According to r2SCAN, Ga3Y2 (space group Fdd2) has a density of states at the Fermi energy of 0.62 per eV per atom.

According to r2SCAN, LaSnS3 (space group Pnma) has an interband ε2 averaged over 800–2500 nm of 5.4.